r²SCAN predicts that CrMnRuSi (Imm2) has a silicon 3p occupation number per atom of 3.0 and a centroid of the occupied Si 3p PDOS (E_F = 0) of -4.52 eV.